Sn<sub>2</sub>GeSeTe<sub>2</sub>(11-20) surface in P3m1 (t<sub>film</sub> = 4.3 Å) was studied in DFT (PBE), where its mean distance to the nearest neighbour equals 2.787 Å, its distance between the film's outermost nuclei equals 2.092 Å and its shortest distance between two atoms equals 2.581 Å.

indium monobismuthide(100) surface in P4/nmm (t<sub>film</sub> = 14.9 Å) was studied in DFT (PBE), where its mean distance to the nearest neighbour equals 3.126 Å, its distance between the film's outermost nuclei equals 12.26 Å and its shortest distance between two atoms equals 3.099 Å.